DFT results

Compound, Symmetry, Functional, Volume [Å³ per atom]
MnMg6O8, Fm-3m, GGA-PBE, 10.1